Simulation summary

compound & case & theory & remark & log₁₀ of uptake rate on TiN(100) over SiO$_2$ (lower limit, 350 °C) & upper estimate of the log10 relative uptake rate, TiN (100) versus SiO$_2$, at 350 °C \\
\hline
bare TiN(100) versus amorphous SiO2 with 4.1 OH per nm² & initial uptake of bis(cyclopentadienyl)ruthenium after the inhibitor bis(dimethylamino)dimethylsilane (100 Pa; a layer with a one-molecule gap in each cell wherever it stays), precursor at 10 Pa & transition-state theory on r2SCAN+rVV10 (no better than guessing on published processes) & this method missed its lab check on sticking probabilities; first steps on ideal surfaces, not a film's selectivity; one patch of a glass that a learned potential made; the limits are for a further step that takes 1 s or no time; the slab has a lower form; this approach missed its lab check on selectivity; uptake on SiO2 may be too high; uptake on TiN(100) is rough & 9.3 & 13.4 \\